Simulation summary

At the rev-vdW-DF2 level, the Cl-transfer step from adsorbed BCl3 to the Rh(211) surface, BCl3* → BCl2* + Cl* shows a Cl-B distance in the transition state (breaking bond) of 2.17 Å, a magnitude of the transition state's imaginary frequency (rigid slab) of 192 cm-1, a net Bader charge on the adsorbate in the transition state of -0.36 e and a zero-point correction to the forward barrier of -0.02 eV.